Relaxed structures from a DFT study of interstitial Be at the Sb core of the 90° Shockley partial in GaSb (F-43m)

They can include metastable forms and reference structures, such as a clean host or a free molecule. Learned potentials proposed many of the starting structures, and made any amorphous part.

The defect in the dipole's cell (BeGa288Sb288, charge -2), relaxed in r2SCAN:
577
Lattice="21.2393 -21.3152 0.0118 23.7565 21.3152 -0.032 0 0 17.3492" pbc="T T T"
Sb 22.128 -18.209 0.012
Ga 24.6 -17.314 0.011
Sb 24.491 -14.659 0.007
Ga 19.497 -13.741 0.008
Ga 26.955 -13.729 0.002
Sb 11.887 -11.095 0.009
Sb 19.45 -11.078 0.007
Sb 26.909 -11.092 0.001
Ga 21.956 -10.201 0.005
Sb 29.391 -7.593 -0.005
Sb 21.979 -7.541 0.009
Ga 31.879 -6.756 0.013
Ga 24.484 -6.653 0.006
Ga 9.302 -6.625 0.013
Ga 16.978 -6.638 -0.001
Sb 31.935 -4.142 0.009
Sb 9.209 -3.96 0.018
Sb 17.096 -3.978 -0.005
Sb 24.597 -3.995 0.009
Sb 39.138 -4.006 0.032
Ga 4.149 -3.107 0.017
Ga 19.645 -3.1 0.003
Ga 27.105 -3.09 0.004
Sb 20 -0.453 0.004
Ga 1.251 0.449 0.039
Ga 22.516 0.459 -0.009
Ga 38.839 0.456 -0.008
Sb 30.546 3.035 -0.016
Sb 22.866 3.106 0.002
Sb 15.523 3.241 0.003
Ga 33.188 3.82 0.018
Ga 25.402 3.998 0.003
Ga 17.999 4.069 0.005
Sb 33.139 6.539 -0.009
Sb 18.069 6.703 0.006
Sb 25.515 6.658 0
Ga 28.047 7.522 0.003
Ga 35.646 7.523 -0.02
Ga 20.554 7.581 -0.001
Sb 13.123 10.202 -0.015
Sb 20.572 10.229 0.003
Sb 28.074 10.191 -0.004
Ga 15.595 11.107 0.03
Ga 23.063 11.116 -0.007
Ga 30.593 11.075 0.003
Sb 30.559 13.75 -0.01
Sb 23.019 13.771 -0.008
Ga 18.014 14.659 0.009
Ga 25.515 14.654 -0.013
Sb 25.41 17.311 -0.018
Ga 20.364 18.211 -0.006
Ga 34.335 -3.056 0.06
Sb 3.789 -0.449 0.102
Ga 8.605 0.429 0.079
Sb 15.545 13.753 0.073
Ga 14.941 0.685 0.345
Ga 12.656 0.67 1.344
Be 35.274 0.473 1.78
Sb 13.221 -3.86 2.002
Sb 11.883 3.163 2.026
Sb 30.632 -11.088 2.145
Ga 13.169 -6.55 2.092
Ga 15.848 -3.042 2.143
Sb 37.514 -0.409 2.086
Ga 26.237 0.449 2.119
Ga 42.528 0.476 2.141
Sb 34.575 2.863 2.112
Ga 7.039 4.056 2.122
Ga 14.293 4.157 2.135
Sb 36.952 6.645 2.145
Ga 9.425 7.601 2.098
Sb 21.641 17.305 2.148
Ga 24.115 18.197 2.145
Sb 18.394 -18.184 2.172
Ga 20.88 -17.295 2.18
Sb 20.759 -14.641 2.175
Sb 28.199 -14.62 2.153
Ga 23.248 -13.761 2.173
Ga 15.705 -13.746 2.172
Sb 15.674 -11.071 2.166
Sb 23.195 -11.106 2.172
Ga 33.133 -10.261 2.166
Ga 10.627 -10.172 2.183
Ga 18.191 -10.184 2.178
Ga 25.681 -10.216 2.174
Sb 25.691 -7.569 2.175
Sb 33.106 -7.637 2.173
Sb 10.633 -7.472 2.175
Sb 18.212 -7.517 2.187
Ga 28.182 -6.701 2.167
Ga 20.737 -6.647 2.18
Ga 35.531 -6.624 2.245
Sb 28.252 -4.058 2.172
Sb 5.458 -3.976 2.193
Sb 20.851 -3.986 2.188
Ga 30.744 -3.238 2.169
Ga 23.376 -3.091 2.173
Ga 7.962 -3.023 2.23
Ga 37.886 -3.046 2.185
Sb 31.142 -0.623 2.192
Sb 16.404 -0.427 2.243
Sb 23.691 -0.441 2.172
Ga 18.893 0.454 2.203
Sb 4.605 3.1 2.169
Sb 19.153 3.11 2.173
Sb 26.658 3.091 2.16
Ga 29.257 3.92 2.16
Ga 21.652 4.007 2.171
Ga 37.032 3.971 2.15
Sb 29.323 6.604 2.159
Sb 21.769 6.665 2.166
Sb 14.357 6.767 2.168
Ga 31.88 7.449 2.172
Ga 16.848 7.584 2.172
Ga 24.272 7.56 2.164
Sb 16.849 10.219 2.178
Sb 24.308 10.22 2.162
Sb 31.884 10.16 2.162
Ga 19.325 11.117 2.167
Ga 26.818 11.106 2.159
Sb 19.275 13.765 2.163
Sb 26.789 13.771 2.157
Ga 21.755 14.654 2.158
Ga 29.299 14.672 2.16
Sb 23.789 20.858 2.155
Sb 35.433 -3.961 2.307
Ga 5.097 0.456 2.253
Sb 7.686 -0.358 2.418
Ga 33.642 -0.146 3.058
Sb 12.668 -0.378 3.872
Ga 12.074 -2.973 4.226
Ga 38.801 0.48 4.195
Ga 10.68 4.114 4.226
Sb 22.134 -18.206 4.349
Sb 24.486 -14.661 4.343
Sb 16.997 -14.63 4.339
Ga 26.962 -13.774 4.337
Ga 19.5 -13.749 4.344
Sb 11.883 -11.114 4.347
Sb 19.452 -11.09 4.341
Sb 26.902 -11.131 4.338
Ga 29.383 -10.261 4.323
Ga 14.393 -10.16 4.325
Ga 21.956 -10.212 4.342
Sb 21.977 -7.554 4.343
Sb 29.36 -7.636 4.339
Sb 14.404 -7.465 4.302
Ga 31.86 -6.856 4.348
Ga 24.476 -6.662 4.342
Sb 24.58 -4.007 4.34
Sb 39.178 -4.006 4.307
Ga 4.114 -3.121 4.348
Ga 27.084 -3.123 4.337
Sb 27.349 -0.471 4.32
Sb 41.326 -0.437 4.301
Ga 29.859 0.378 4.257
Ga 1.257 0.455 4.332
Sb 30.5 2.987 4.338
Sb 15.442 3.107 4.277
Sb 22.873 3.108 4.337
Sb 38.373 3.124 4.317
Sb 8.214 3.229 4.325
Ga 33.204 3.701 4.299
Ga 17.927 3.995 4.335
Ga 25.409 4 4.321
Ga 40.871 4.026 4.313
Sb 33.143 6.463 4.333
Sb 10.664 6.743 4.251
Sb 18.039 6.651 4.335
Sb 25.526 6.666 4.325
Ga 20.529 7.546 4.332
Ga 28.058 7.541 4.313
Ga 35.64 7.497 4.316
Ga 13.136 7.611 4.336
Sb 13.123 10.233 4.34
Sb 20.558 10.201 4.327
Sb 28.097 10.218 4.319
Ga 15.609 11.094 4.337
Ga 23.048 11.098 4.329
Ga 30.624 11.12 4.316
Sb 15.573 13.73 4.344
Sb 23.007 13.754 4.324
Sb 30.624 13.815 4.318
Ga 25.5 14.639 4.322
Ga 18.032 14.658 4.326
Sb 25.384 17.296 4.316
Ga 20.395 18.218 4.313
Ga 24.608 -17.31 4.351
Ga 16.949 -6.604 4.354
Ga 9.386 -6.506 4.352
Sb 31.81 -4.25 4.359
Sb 17.032 -3.931 4.366
Sb 9.411 -3.794 4.357
Ga 19.604 -3.081 4.354
Sb 3.767 -0.46 4.351
Sb 19.96 -0.433 4.431
Ga 15.152 0.434 4.393
Ga 22.502 0.46 4.37
Ga 34.211 -3.291 4.606
Ga 8.8 0.662 4.692
Sb 33.568 -0.818 5.567
Ga 11.079 0.656 5.697
Sb 30.886 -0.738 6.427
Sb 37.699 -0.482 6.392
Sb 11.829 3.145 6.372
Ga 9.434 7.575 6.442
Sb 18.385 -18.199 6.519
Ga 20.875 -17.308 6.522
Sb 20.751 -14.652 6.518
Sb 28.195 -14.616 6.522
Ga 23.242 -13.774 6.517
Ga 15.716 -13.738 6.504
Sb 15.677 -11.068 6.492
Sb 23.182 -11.12 6.515
Sb 30.633 -11.106 6.489
Ga 33.12 -10.251 6.523
Ga 10.623 -10.177 6.511
Ga 18.196 -10.193 6.508
Ga 25.669 -10.237 6.506
Sb 25.664 -7.595 6.515
Sb 33.11 -7.631 6.533
Sb 10.629 -7.478 6.518
Sb 18.22 -7.531 6.505
Ga 28.152 -6.751 6.513
Ga 20.741 -6.655 6.51
Ga 13.162 -6.554 6.491
Sb 28.164 -4.12 6.529
Sb 5.43 -4.012 6.504
Sb 20.857 -3.997 6.509
Sb 13.208 -3.862 6.483
Ga 30.641 -3.35 6.523
Ga 7.922 -3.053 6.504
Ga 23.381 -3.101 6.511
Ga 37.97 -3.146 6.492
Sb 23.711 -0.451 6.521
Ga 26.213 0.472 6.496
Ga 42.557 0.465 6.459
Sb 4.604 3.11 6.51
Sb 19.127 3.101 6.51
Sb 26.634 3.109 6.495
Ga 14.313 4.013 6.464
Ga 21.642 3.995 6.501
Ga 29.21 3.963 6.465
Ga 37.086 3.999 6.509
Ga 7.048 4.065 6.521
Sb 29.302 6.635 6.484
Sb 14.338 6.662 6.483
Sb 21.761 6.657 6.501
Sb 36.965 6.664 6.491
Ga 24.27 7.545 6.494
Ga 31.856 7.475 6.465
Ga 16.819 7.552 6.497
Sb 16.837 10.197 6.503
Sb 24.303 10.206 6.494
Sb 31.874 10.176 6.479
Ga 19.321 11.088 6.493
Ga 26.813 11.085 6.488
Sb 19.283 13.737 6.479
Sb 26.777 13.749 6.486
Ga 21.758 14.648 6.492
Ga 29.283 14.642 6.48
Sb 21.651 17.303 6.48
Ga 24.127 18.202 6.488
Sb 23.847 20.87 6.491
Ga 35.607 -6.821 6.568
Sb 35.593 -4.204 6.624
Ga 15.799 -3.001 6.559
Sb 7.344 -0.436 6.611
Ga 4.865 0.447 6.558
Ga 18.66 0.461 6.593
Sb 34.572 3.053 6.591
Sb 16.06 -0.341 6.744
Ga 35.308 0.517 6.99
Sb 11.075 -0.41 8.204
Sb 14.437 -7.516 8.638
Sb 39.207 -4.084 8.647
Ga 11.704 -3.004 8.552
Sb 27.418 -0.458 8.642
Sb 41.389 -0.463 8.633
Ga 29.957 0.442 8.63
Ga 38.882 0.404 8.569
Sb 30.462 3.066 8.636
Ga 10.693 4.088 8.56
Sb 10.654 6.714 8.609
Ga 13.138 7.559 8.65
Sb 22.139 -18.209 8.691
Ga 24.61 -17.31 8.689
Sb 24.499 -14.654 8.684
Sb 16.979 -14.641 8.68
Ga 19.487 -13.754 8.686
Ga 26.963 -13.72 8.68
Sb 11.88 -11.103 8.687
Sb 19.441 -11.09 8.684
Sb 26.922 -11.08 8.677
Ga 14.402 -10.195 8.664
Ga 21.948 -10.209 8.683
Ga 29.414 -10.211 8.658
Sb 29.423 -7.569 8.676
Sb 21.966 -7.549 8.688
Ga 24.471 -6.661 8.687
Ga 31.92 -6.71 8.695
Ga 9.299 -6.624 8.685
Ga 16.973 -6.643 8.677
Sb 31.963 -4.065 8.694
Sb 9.207 -3.959 8.691
Sb 17.092 -3.981 8.673
Sb 24.567 -4 8.695
Ga 4.15 -3.113 8.691
Ga 19.64 -3.1 8.684
Ga 27.072 -3.109 8.695
Sb 19.997 -0.452 8.686
Ga 1.272 0.449 8.725
Ga 22.512 0.463 8.678
Sb 8.277 3.105 8.659
Sb 22.862 3.11 8.676
Sb 38.368 3.05 8.669
Sb 15.524 3.24 8.676
Ga 33.081 3.896 8.681
Ga 25.398 4.001 8.67
Ga 40.859 4.012 8.664
Ga 18 4.073 8.676
Sb 33.1 6.589 8.659
Sb 18.067 6.708 8.673
Sb 25.512 6.661 8.668
Ga 28.044 7.524 8.662
Ga 35.633 7.513 8.655
Ga 20.555 7.58 8.67
Sb 13.129 10.183 8.659
Sb 20.571 10.228 8.669
Sb 28.07 10.193 8.662
Ga 15.618 11.037 8.693
Ga 23.064 11.11 8.664
Ga 30.592 11.07 8.654
Sb 15.594 13.664 8.727
Sb 30.557 13.747 8.654
Sb 23.02 13.764 8.661
Ga 18.054 14.592 8.656
Ga 25.516 14.648 8.659
Sb 25.411 17.305 8.655
Ga 20.407 18.188 8.656
Ga 34.476 -3.276 8.813
Sb 3.803 -0.454 8.783
Ga 8.604 0.426 8.754
Ga 14.944 0.683 9.02
Sb 35.038 -0.703 9.326
Ga 12.658 0.667 10.017
Sb 13.221 -3.857 10.677
Sb 37.626 -0.645 10.651
Sb 11.885 3.159 10.7
Sb 18.407 -18.195 10.849
Sb 20.761 -14.642 10.85
Sb 28.198 -14.625 10.83
Ga 15.659 -13.801 10.848
Ga 23.252 -13.756 10.848
Sb 15.649 -11.109 10.842
Sb 23.202 -11.1 10.846
Sb 30.628 -11.1 10.823
Ga 33.128 -10.286 10.836
Ga 25.69 -10.202 10.848
Sb 33.111 -7.665 10.846
Sb 25.707 -7.552 10.848
Sb 10.631 -7.465 10.849
Ga 28.202 -6.672 10.84
Ga 13.168 -6.546 10.767
Sb 28.291 -4.018 10.844
Ga 38.008 -3.261 10.841
Ga 15.848 -3.039 10.82
Sb 31.037 -0.501 10.798
Ga 26.234 0.46 10.836
Ga 42.531 0.466 10.814
Sb 4.608 3.096 10.846
Sb 26.641 3.102 10.838
Ga 36.94 3.84 10.818
Ga 29.223 3.953 10.843
Ga 7.041 4.052 10.797
Ga 14.295 4.152 10.809
Sb 29.304 6.63 10.834
Sb 36.89 6.557 10.818
Sb 21.767 6.671 10.844
Sb 14.36 6.76 10.844
Ga 31.848 7.502 10.845
Ga 9.424 7.59 10.774
Ga 24.275 7.558 10.842
Sb 24.306 10.219 10.839
Sb 31.871 10.196 10.832
Ga 19.332 11.102 10.845
Ga 26.818 11.1 10.835
Sb 19.286 13.746 10.844
Sb 26.787 13.766 10.834
Ga 21.763 14.64 10.835
Ga 29.298 14.664 10.832
Sb 21.652 17.291 10.827
Ga 24.123 18.19 10.823
Sb 23.793 20.851 10.831
Ga 20.892 -17.295 10.856
Ga 10.624 -10.163 10.857
Ga 18.171 -10.209 10.855
Sb 18.2 -7.535 10.864
Ga 35.593 -6.833 10.925
Ga 20.725 -6.657 10.859
Sb 5.456 -3.983 10.868
Sb 20.841 -3.992 10.87
Ga 30.791 -3.161 10.862
Ga 23.364 -3.092 10.864
Ga 7.96 -3.026 10.906
Sb 16.407 -0.424 10.921
Sb 23.69 -0.441 10.862
Ga 5.101 0.453 10.934
Ga 18.896 0.461 10.886
Sb 34.28 3.006 10.893
Sb 19.154 3.118 10.85
Ga 21.656 4.012 10.851
Ga 16.854 7.57 10.852
Sb 16.858 10.199 10.865
Sb 35.575 -4.216 10.992
Sb 7.689 -0.361 11.096
Ga 33.499 0.442 11.087
Sb 12.668 -0.377 12.547
Ga 12.073 -2.971 12.9
Sb 41.274 -0.458 12.932
Ga 38.71 0.444 12.926
Ga 10.68 4.108 12.9
Sb 10.664 6.735 12.926
Sb 22.143 -18.207 13.023
Ga 24.615 -17.307 13.025
Sb 16.98 -14.651 13.01
Sb 24.49 -14.657 13.017
Ga 19.489 -13.76 13.015
Ga 26.966 -13.766 13.012
Sb 11.883 -11.105 13.017
Sb 19.449 -11.098 13.015
Sb 26.909 -11.12 13.012
Ga 14.392 -10.156 12.998
Ga 21.955 -10.212 13.015
Ga 29.389 -10.245 12.996
Sb 21.983 -7.553 13.016
Sb 29.376 -7.614 13.008
Sb 14.404 -7.462 12.975
Ga 31.873 -6.829 13.008
Ga 24.485 -6.652 13.014
Ga 16.948 -6.603 13.029
Ga 9.385 -6.503 13.028
Sb 31.881 -4.216 13.011
Sb 39.208 -4.058 13.044
Sb 24.602 -3.997 13.014
Sb 17.031 -3.93 13.043
Sb 9.41 -3.792 13.032
Ga 4.112 -3.127 13.026
Ga 19.601 -3.078 13.033
Ga 27.109 -3.098 13.013
Sb 3.763 -0.464 13.028
Sb 27.412 -0.45 13.015
Ga 29.942 0.399 13.018
Ga 1.251 0.451 13.012
Sb 30.458 3.041 13.031
Sb 15.443 3.108 12.955
Sb 22.877 3.111 13.019
Sb 38.338 3.091 12.975
Sb 8.215 3.225 13
Ga 17.929 3.998 13.016
Ga 25.415 4.001 13.018
Ga 40.853 4.002 12.97
Sb 33.099 6.596 13.037
Sb 18.04 6.654 13.023
Sb 25.526 6.666 13.009
Ga 28.058 7.543 13.009
Ga 35.637 7.508 12.993
Ga 13.136 7.602 13.01
Ga 20.529 7.551 13.015
Sb 13.124 10.221 13.014
Sb 20.554 10.207 13.018
Sb 28.095 10.22 13.002
Ga 15.62 11.051 13.04
Ga 23.048 11.097 13.011
Ga 30.619 11.128 13.002
Sb 23.004 13.753 13.01
Sb 30.622 13.82 12.997
Ga 18.047 14.615 13.023
Ga 25.499 14.636 13.002
Sb 25.381 17.293 12.999
Ga 20.407 18.202 12.994
Ga 34.314 -3.292 13.126
Sb 19.967 -0.43 13.112
Ga 15.15 0.436 13.069
Ga 22.513 0.462 13.062
Ga 33.073 3.907 13.078
Sb 15.595 13.675 13.078
Sb 33.856 -0.697 13.418
Ga 8.801 0.659 13.37
Ga 11.08 0.656 14.375
Sb 31.291 -0.656 15.035
Sb 11.83 3.145 15.049
Sb 37.7 -0.485 15.144
Ga 42.497 0.459 15.127
Ga 14.313 4.016 15.141
Ga 9.433 7.577 15.114
Sb 18.379 -18.197 15.179
Ga 20.872 -17.307 15.186
Sb 20.752 -14.648 15.187
Sb 28.195 -14.615 15.196
Ga 23.245 -13.764 15.187
Ga 15.716 -13.734 15.177
Sb 15.68 -11.064 15.162
Sb 23.194 -11.106 15.186
Sb 30.632 -11.104 15.16
Ga 10.626 -10.171 15.188
Ga 18.199 -10.189 15.18
Ga 25.683 -10.212 15.178
Ga 33.119 -10.246 15.188
Sb 25.696 -7.561 15.183
Sb 33.101 -7.628 15.197
Sb 10.631 -7.474 15.192
Sb 18.226 -7.527 15.177
Ga 35.576 -6.752 15.239
Ga 20.749 -6.651 15.182
Ga 28.188 -6.686 15.178
Ga 13.163 -6.55 15.164
Sb 5.431 -4.012 15.183
Sb 20.869 -3.993 15.18
Sb 28.261 -4.041 15.184
Sb 13.208 -3.859 15.157
Ga 30.763 -3.248 15.179
Ga 7.922 -3.053 15.18
Ga 23.396 -3.095 15.185
Ga 37.929 -3.147 15.184
Ga 15.798 -2.998 15.234
Sb 23.751 -0.449 15.202
Ga 4.864 0.447 15.232
Ga 26.272 0.458 15.207
Sb 34.559 3.046 15.172
Sb 4.604 3.11 15.185
Sb 19.129 3.1 15.188
Sb 26.649 3.104 15.191
Ga 21.643 3.996 15.181
Ga 29.224 3.962 15.2
Ga 37.055 4.005 15.165
Ga 7.049 4.065 15.195
Sb 29.307 6.636 15.183
Sb 14.337 6.665 15.162
Sb 21.762 6.658 15.181
Sb 36.967 6.671 15.158
Ga 24.271 7.546 15.177
Ga 31.848 7.514 15.203
Ga 16.819 7.553 15.191
Sb 16.835 10.199 15.217
Sb 24.304 10.207 15.175
Sb 31.87 10.203 15.178
Ga 19.316 11.098 15.189
Ga 26.814 11.086 15.172
Sb 19.272 13.749 15.201
Sb 26.777 13.75 15.167
Ga 29.283 14.642 15.162
Ga 21.75 14.655 15.177
Sb 21.638 17.312 15.18
Ga 24.116 18.205 15.17
Sb 23.808 20.87 15.154
Sb 35.52 -4.128 15.297
Sb 7.343 -0.437 15.288
Ga 18.657 0.461 15.268
Ga 35.254 0.454 15.263
Sb 16.058 -0.338 15.419
Sb 11.076 -0.41 16.881
Ga 11.705 -3.004 17.228
Ga 10.694 4.095 17.235
Ga 14.409 -10.187 17.335
Ga 29.397 -10.227 17.328
Sb 14.442 -7.51 17.309
Sb 27.535 -0.458 17.333
Sb 33.991 -0.459 17.295
Sb 41.347 -0.442 17.321
Ga 30.166 0.377 17.274
Sb 8.278 3.109 17.334
Sb 38.372 3.107 17.326
Ga 40.861 4.03 17.32
Sb 10.655 6.722 17.283
Ga 13.138 7.574 17.325
Sb 16.994 -14.622 17.35
